crystal; symmetry; case; method; remark; result
ZnAl₂O₄ spinel; Fd3̄m; substitutional Mn impurity at the Zn site (MnZn); HSE06; -; "(+2/+1) level relative to the valence band maximum 0.41 eV; (+2/+1) level's depth below the conduction band minimum 5.57 eV; (+1/0) level relative to the valence band maximum 1.54 eV; (+1/0) level's depth below the conduction band minimum 4.45 eV"
CaB4O7; Pmn21; C on O's site, site 4b at 0.23 0.86 0.66; r2SCAN with HSE06 band edges; further charges may be stable; "(+4/+2) level relative to the valence band maximum 1.75 eV; (+4/+2) level's depth below the conduction band minimum 6.84 eV; (+2/+1) level relative to the valence band maximum 2.04 eV; (+2/+1) level's depth below the conduction band minimum 6.55 eV; (+1/0) level relative to the valence band maximum 2.09 eV; (+1/0) level's depth below the conduction band minimum 6.50 eV"